GGA-PBEsol gives Ba2Br5 (barium bromide) (Ibam, #72) (remark: without LO-TO splitting) a highest zone-center phonon frequency of 155 cm-1.
r²SCAN gives LaYO3 (P3m1) (-2.25% biaxial strain in the (0001) plane) (remark: without LO-TO splitting) a highest zone-center phonon frequency of 492 cm-1.
HSE06 gives TaRuFe4 intermetallic (F-43m, #216) (remark: without LO-TO splitting) a highest zone-center phonon frequency of 436 cm-1.
MACE-MPA-0 (machine-learned potential) predicts that Cs2Sb2OTe3 (P1, #1) (remark: without LO-TO splitting) has a highest zone-center phonon frequency of 493 cm-1.
GGA-PBEsol predicts that antiperovskite Ca3SnO (Pm-3m, #221) (+1.5% biaxial strain in the (111) plane, other dimensions held) (remark: without LO-TO splitting) has a highest zone-center phonon frequency of 280 cm-1.
r²SCAN gives ScPtPd2 intermetallic (P4/mmm, #123) (at 10 GPa) (remark: without LO-TO splitting) a highest zone-center phonon frequency of 240 cm-1.
LDA predicts that HfRhBi (F-43m) (remark: without LO-TO splitting) has a highest zone-center phonon frequency of 194 cm-1.
r²SCAN predicts that Sc5AlN6 (scandium aluminum nitride) (P2/m, #10) (remark: without LO-TO splitting) has a highest zone-center phonon frequency of 700 cm-1.